With MACE-MPA-0 (machine-learned potential), we obtain for Ge substituting for Ga (Ge(Ga)) in ScGaAl2O6 (R3) (substitution level 1/4) a substitution energy of 1.01 eV.